Simulation summary

hexagonal NbSi2, (10-11) top surface, current along [-12-10], single crystal with fully diffuse surfaces | r2SCAN + a Boltzmann size-effect model (remark: not checked against measurements; its bulk resistivity comes from a calculation that missed its lab check) | square-wire resistivity at 295 K (5 nm wide) 71.2 μΩ cm | square-wire resistivity at 295 K (10 nm wide) 55.8 μΩ cm | square-wire resistivity at 295 K (20 nm wide) 47.8 μΩ cm
RhTe [P63/mmc], averaged over orientations, single crystal with fully diffuse surfaces | PBEsol + a Boltzmann size-effect model (remark: not checked against measurements; its bulk resistivity comes from a calculation that missed its lab check) | square-wire resistivity at 295 K (5 nm wide) 41.0 μΩ cm | square-wire resistivity at 295 K (10 nm wide) 30.7 μΩ cm | square-wire resistivity at 295 K (20 nm wide) 25.7 μΩ cm | square-wire resistivity at 295 K (50 nm wide) 22.9 μΩ cm
fluorite-type PtGa2 [Fm-3m], (111) top surface, current along [10-1], single crystal with fully diffuse surfaces | r2SCAN + a Boltzmann size-effect model (remark: not checked against measurements; its bulk resistivity comes from a calculation that missed its lab check) | square-wire resistivity at 295 K (5 nm wide) 28.1 μΩ cm | square-wire resistivity at 295 K (10 nm wide) 19.0 μΩ cm | square-wire resistivity at 295 K (20 nm wide) 14.6 μΩ cm
L12 NbZn3 [Pm-3m], (111) top surface, current in that plane and perpendicular to [10-1], single crystal with fully diffuse surfaces | r2SCAN + a Boltzmann size-effect model (remark: not checked against measurements; its bulk resistivity comes from a calculation that missed its lab check) | square-wire resistivity at 295 K (5 nm wide) 42.2 μΩ cm | square-wire resistivity at 295 K (10 nm wide) 26.4 μΩ cm | square-wire resistivity at 295 K (20 nm wide) 18.6 μΩ cm
ScPd [Pm-3m], (001) top surface, current along [100], single crystal with fully diffuse surfaces | r2SCAN + a Boltzmann size-effect model (remark: not checked against measurements; its bulk resistivity comes from a calculation that missed its lab check) | square-wire resistivity at 295 K (5 nm wide) 19.3 μΩ cm | square-wire resistivity at 295 K (10 nm wide) 14.9 μΩ cm | square-wire resistivity at 295 K (20 nm wide) 12.6 μΩ cm
half-Heusler NiZnSb, averaged over orientations, single crystal with fully diffuse surfaces | r2SCAN + a Boltzmann size-effect model (remark: not checked against measurements; its bulk resistivity comes from a calculation that missed its lab check) | square-wire resistivity at 295 K (5 nm wide) 27.0 μΩ cm | square-wire resistivity at 295 K (10 nm wide) 17.3 μΩ cm | square-wire resistivity at 295 K (20 nm wide) 12.3 μΩ cm | square-wire resistivity at 295 K (50 nm wide) 9.41 μΩ cm
ZrIr [Cmcm, orthorhombic], (011) top surface, current in that plane and perpendicular to [100], single crystal with fully diffuse surfaces | r2SCAN + a Boltzmann size-effect model (remark: not checked against measurements; its bulk resistivity comes from a calculation that missed its lab check) | square-wire resistivity at 295 K (5 nm wide) 152 μΩ cm | square-wire resistivity at 295 K (10 nm wide) 97.4 μΩ cm | square-wire resistivity at 295 K (20 nm wide) 68.8 μΩ cm
L12 Al3Lu [Pm-3m], (001) top surface, current in that plane and perpendicular to [100], single crystal with fully diffuse surfaces | r2SCAN + a Boltzmann size-effect model (remark: not checked against measurements; its bulk resistivity comes from a calculation that missed its lab check) | square-wire resistivity at 295 K (5 nm wide) 38.9 μΩ cm | square-wire resistivity at 295 K (10 nm wide) 22.6 μΩ cm | square-wire resistivity at 295 K (20 nm wide) 14.4 μΩ cm
CaNi2P2 [I4/mmm, tetragonal], (111) top surface, current along [1-10], single crystal with fully diffuse surfaces | r2SCAN + a Boltzmann size-effect model (remark: not checked against measurements; its bulk resistivity comes from a calculation that missed its lab check) | square-wire resistivity at 295 K (5 nm wide) 47.0 μΩ cm | square-wire resistivity at 295 K (10 nm wide) 33.0 μΩ cm | square-wire resistivity at 295 K (20 nm wide) 25.5 μΩ cm
HfCo2Si2 [I4/mmm, tetragonal], averaged over orientations, single crystal with fully diffuse surfaces | PBEsol + a Boltzmann size-effect model (remark: not checked against measurements; its bulk resistivity comes from a calculation that missed its lab check) | square-wire resistivity at 295 K (5 nm wide) 42.5 μΩ cm | square-wire resistivity at 295 K (10 nm wide) 28.6 μΩ cm | square-wire resistivity at 295 K (20 nm wide) 21.4 μΩ cm | square-wire resistivity at 295 K (50 nm wide) 17.2 μΩ cm
D019 MoIr3, (10-10) top surface, current in that plane and perpendicular to [0001], single crystal with fully diffuse surfaces | r2SCAN + a Boltzmann size-effect model (remark: not checked against measurements; its bulk resistivity comes from a calculation that missed its lab check) | square-wire resistivity at 295 K (5 nm wide) 31.3 μΩ cm | square-wire resistivity at 295 K (10 nm wide) 23.1 μΩ cm | square-wire resistivity at 295 K (20 nm wide) 18.9 μΩ cm
C15 ZrMo2, (001) top surface, current in that plane and perpendicular to [110], single crystal with fully diffuse surfaces | r2SCAN + a Boltzmann size-effect model (remark: not checked against measurements; its bulk resistivity comes from a calculation that missed its lab check) | square-wire resistivity at 295 K (5 nm wide) 33.1 μΩ cm | square-wire resistivity at 295 K (10 nm wide) 23.3 μΩ cm | square-wire resistivity at 295 K (20 nm wide) 18.1 μΩ cm
MgAu2Ga [P6_3/mmc, hexagonal], averaged over orientations, single crystal with fully diffuse surfaces | PBEsol + a Boltzmann size-effect model (remark: not checked against measurements; its bulk resistivity comes from a calculation that missed its lab check) | square-wire resistivity at 295 K (5 nm wide) 44.1 μΩ cm | square-wire resistivity at 295 K (10 nm wide) 27.3 μΩ cm | square-wire resistivity at 295 K (20 nm wide) 18.7 μΩ cm | square-wire resistivity at 295 K (50 nm wide) 13.6 μΩ cm
LuGa3 [Pm-3m], (110) top surface, current in that plane and perpendicular to [001], single crystal with fully diffuse surfaces | r2SCAN + a Boltzmann size-effect model (remark: not checked against measurements; its bulk resistivity comes from a calculation that missed its lab check) | square-wire resistivity at 295 K (5 nm wide) 28.6 μΩ cm | square-wire resistivity at 295 K (10 nm wide) 20.7 μΩ cm | square-wire resistivity at 295 K (20 nm wide) 16.6 μΩ cm
tetragonal W5Si3, (100) top surface, current in that plane and perpendicular to [001], single crystal with fully diffuse surfaces | r2SCAN + a Boltzmann size-effect model (remark: not checked against measurements; its bulk resistivity comes from a calculation that missed its lab check) | square-wire resistivity at 295 K (5 nm wide) 75.2 μΩ cm | square-wire resistivity at 295 K (10 nm wide) 59.2 μΩ cm | square-wire resistivity at 295 K (20 nm wide) 51.6 μΩ cm
CuS2 [Pnnm, orthorhombic], (100) top surface, current along [001], single crystal with fully diffuse surfaces | r2SCAN + a Boltzmann size-effect model (remark: not checked against measurements; its bulk resistivity comes from a calculation that missed its lab check) | square-wire resistivity at 295 K (5 nm wide) 48.0 μΩ cm | square-wire resistivity at 295 K (10 nm wide) 35.7 μΩ cm | square-wire resistivity at 295 K (20 nm wide) 29.7 μΩ cm